Computed values

Within r2SCAN+D3(BJ), TaPdTe₂ (P2₁/c, No. 14) is found to have a ΔEf of -0.4 eV atom⁻¹.
BaPbCl₄ (P4/mmm, No. 123) was studied in rSCAN (remark: doubtful: it includes the strain energy of another functional's geometry), where its ΔEf equals -2.1 eV atom⁻¹.
Within SCAN, Pb₂Ta₂O₇ (C2/m, No. 12) (remark: doubtful: it includes the strain energy of another functional's geometry) is found to have a ΔEf of -2.4 eV atom⁻¹.
Ru6Ta5MoNi4 (Fmm2) was studied in DFT (r2SCAN), where its ΔEf equals 0.0 eV atom⁻¹.
Mg2AgGaSeS3 (Cm) was studied in DFT (r2SCAN), where its ΔEf equals -1.1 eV atom⁻¹.
Within DFT (PBEsol), Ba₄SrTa₄O₁₅ (P3̄m1, No. 164) is found to have a ΔEf of -3.1 eV atom⁻¹.
Within DFT (PBEsol), InAl3N2As2 (P3m1) is found to have a ΔEf of -0.3 eV atom⁻¹.
Within DFT (LDA), Pd₂Te₃ (R3̄, No. 148) (remark: doubtful: it includes the strain energy of another functional's geometry) is found to have a ΔEf of -0.3 eV atom⁻¹.
BaIrGe (P2₁3, No. 198) was studied in DFT (r2SCAN), where its ΔEf equals -0.7 eV atom⁻¹.
Within SevenNet-0 (machine-learned potential), Fe6GeGa (P-6m2) is found to have a ΔEf of -0.2 eV atom⁻¹.
TiMoS4 (P-6m2) was studied in r2SCAN+D3(BJ), where its ΔEf equals -1.2 eV atom⁻¹.
Hf4Zr2VSb2 (Amm2) was studied in MACE-MPA-0 (machine-learned potential), where its ΔEf equals -0.4 eV atom⁻¹.